Calculated properties

cotunnite HfO$_{2}$ (space group Pnma), substitutional lutetium impurity at the hafnium site, 1 in 8
functional: r2SCAN
remark: doubtful: two programs disagree under PBEsol
substitutional energy: 2.47 eV